First-principles data

According to r²SCAN+U, monoclinic CuMnRuO₆ (space group C2/c) has a Cu 3d orbital occupancy per atom of 9.1, a DOS-weighted average of E − EF over occupied Cu 3d states of -3.92 eV, a Mn 3d orbital occupancy per atom of 4.8, a DOS-weighted average of E − EF over occupied Mn 3d states of -4.46 eV, a Ru 4d orbital occupancy per atom of 5.5 and a DOS-weighted average of E − EF over occupied Ru 4d states of -4.80 eV.
At the r²SCAN+U+rVV10 level, tetragonal Fr₂NiO₂ (space group I4/mmm) shows a Ni 3d orbital occupancy per atom of 8.2, a barycentre of the filled part of the Ni 3d band referenced to the valence band edge Ev of -2.36 eV, an O 2p orbital occupancy per atom of 5.2 and a barycentre of the filled part of the O 2p band referenced to the valence band edge Ev of -1.35 eV.
According to r²SCAN+rVV10, orthorhombic SrGdCuTe₂Se (space group Cmcm) has a Gd 5d orbital occupancy per atom of 2.0, a Gd 4f orbital occupancy per atom of 7.1, a barycentre of the filled part of the Gd 4f band referenced to the valence band edge Ev of -5.30 eV, a Cu 3d orbital occupancy per atom of 9.8, a barycentre of the filled part of the Cu 3d band referenced to the valence band edge Ev of -2.09 eV and a Te 5s orbital occupancy per atom of 1.8.
According to r²SCAN+rVV10, BaAs2S4 (space group P1) has a Ba 5p orbital occupancy per atom of 6.0, a barycentre of the filled part of the Ba 5p band referenced to the valence band edge Ev of -12.35 eV, an As 4s orbital occupancy per atom of 1.8, a barycentre of the filled part of the As 4s band referenced to the valence band edge Ev of -10.46 eV, an As 4p orbital occupancy per atom of 2.8 and a S 3p orbital occupancy per atom of 4.7.